1. amorphous 1:1:4 indium-gallium-zinc oxide, O atom (bonded to 1 In, 1 Ga and 2 Zn; to 2 In, 1 Ga and 1 Zn without the defect; 2.93 Å from the defect) at an O vacancy holding one H (charge -1; as H on metal; the missing O was bonded to 1 Ga and 3 Zn; nearest metals Ga at 1.7 Å, Zn at 2.0 Å, Zn at 2.5 Å, Zn at 2.6 Å and Zn at 3.3 Å): DFT-r2SCAN (remark: such values missed their lab check; a learned potential made the glass; it may ionize in a larger cell; metals trap two of the electrons, and in HSE06 such forms are almost never as stable as charge +1; includes a lasting rearrangement of the glass) quadrupole coupling C_Q of ¹⁷O -2.17 MHz, field-gradient asymmetry η 0.31
2. N_O defect in amorphous InGaZnO$_4$ with a low mass density of 4.75 g cm⁻³, O site originally coordinated by Ga (1.81 Å) and two In (2.05 and 2.21 Å): DFT-HSE06 (remark: a learned potential made the glass; not checked against measurements, and a related check on crystals missed; one site in one model; may include the glass's own relaxation) transition level above valence band (+1/-1) 1.52 eV
3. ordered Hf$_{0.5}$Zr$_{0.5}$O$_2$ (Pc, no. 7), Co$_\text{i}$ migration, an ordered alloy, path: the lowest for long-range travel along one line, charge 0: DFT-PBEsol (remark: a rival form or path lies close; the supercell may bias an open shell's anisotropy; not checked against measurements) slope of the migration barrier with tensile biaxial strain in the (001) plane -84 meV/%, slope of the migration barrier with tensile strain under uniaxial stress along [100] -40 meV/%
4. gas-phase pre-insertion complex of CuCl and SiH$_2$ leading to Cu(SiH$_2$Cl), singlet spin state: ωB97M-V//ωB97X-D3(BJ) (remark: not checked against measurements) enthalpy at 298 K relative to the separated reactants -179.5 kJ/mol
5. the gas-phase dissociation MoO2Cl(NMe2) → MoO2Cl + NMe2: ωB97M-V//ωB97X-D3(BJ) (remark: not checked against measurements) bond dissociation energy at 0 K 3.54 eV
6. O(2×2)/Ru(0001) surface with hcp-site O at 1/4 ML coverage, surface Ru atom (bonded to 9 Ru, and to C and Al of the adsorbate; 1.1 Å below the adsorbate-free surface's top heavy atom) beside reacted AlMe3 (split into C2H6Al (on O and Ru) and CH3 (on Ru)), 0.99 nm⁻² coverage: r2SCAN on r2SCAN+rVV10 geometries (remark: other products may be lower) Bader charge of Ru (ground state) 0.03 e, Bader charge of Ru (with the core hole, counting its charge) -0.24 e
7. layered hexagonal (held flat) ZnO with Mg on 25% of the cation sites, with the dopants filling adjacent basal planes in turn, stress-free, Zn36Mg12O48 cell: DFT-r2SCAN (remark: not checked against measurements) energy relative to the wurtzite phase 68.3 meV per formula unit
8. gaseous WH2Cl2, name: dichlorodihydridotungsten: ωB97M-V without VV10//ωB97X-D3(BJ) dipole moment 0.02 D
9. PdIn (Pm-3m): PBEsol + Boltzmann transport (remark: the same calculation in r2SCAN missed its lab check) phonon-limited resistivity at 295 K 12.1 μΩ cm, phonon-limited resistivity at 373 K 15.3 μΩ cm, phonon-limited resistivity at 673 K 27.4 μΩ cm
10. gas-phase dissociative ionization e⁻ + AlMe2(nPr) → AlMe(nPr)⁺ + CH3 + 2 e⁻: PBE0-D3(BJ)//ωB97X-D3(BJ) (remark: not checked against measurements) thermochemical threshold energy at 0 K 9.29 eV
11. gas-phase reaction WHF$_4$⁻ → WF$_4$⁻ + H: ωB97M-V//ωB97X-D3(BJ) (remark: not checked against measurements) dissociation energy at 0 K 2.61 eV
12. diamond cubic Si (Fd$\bar{3}$m, no. 227), Ge on a lattice site (Ge$_\text{Si}$), neutral charge state: HSE06 (partly with r2SCAN force constants) + T-matrix and Boltzmann transport (remark: the same calculation in r2SCAN missed its lab check) threshold defect concentration (lowering the lattice thermal conductivity at 300 K by 10%) 1e+19 cm⁻³, threshold defect concentration (lowering the lattice thermal conductivity at 300 K by 50%) 2e+20 cm⁻³
13. the gas-phase dissociative ionization e⁻ + Sn(allyl)Me3 → SnMe3 + allyl⁺ + 2 e⁻: B2GP-PLYP-D3(BJ)//ωB97X-D3(BJ) (remark: not checked against measurements) thermochemical threshold energy at 0 K 10.34 eV
14. MoP (P-6m2), Al on P's site: optB86b-vdW on r2SCAN geometries (remark: not checked against measurements) solution energy (against bulk Al and bulk P) 1.66 eV
15. bare Cu(111), reaction HfI4 → HfI3* + I* at a full inhibitor layer of acetic acid (bound by AcOH → C2H3O2* + ½ H2; 6.7 per nm²), less one molecule per cell,, 1.48 nm² cell: r2SCAN+rVV10 (remark: not checked against measurements; from a constrained structure, not a true saddle; the inhibitors move aside, over an unknown barrier; the top may be a constrained point on the way into the layer) transition-state energy (relative to the separated reactants) -0.18 eV, shift of the transition-state energy by the inhibitor (inhibited less uninhibited surface, each at its best site) 2.45 eV
16. a-Al$_2$O$_3$ with F coverage of 7.2 nm⁻², surface Al atom (bonded to F and 4 O, and to F of the adsorbate; 1.8 Å below the adsorbate-free surface's top heavy atom) beside intact adsorbed MoF6, 0.90 nm⁻² coverage: r2SCAN ΔSCF on r2SCAN+rVV10 geometries (remark: its lab check passed, but had no case like this; one small patch, and a learned potential made the glass; the surface is metastable, as it has a lower form; its calibration, in a metal, may not carry over; at best metastable, as a reacted form is lower) core-level Al 2p3/2 binding energy (from the vacuum level of the adsorbate-free surface, calibrated to one measured line) 82.03 eV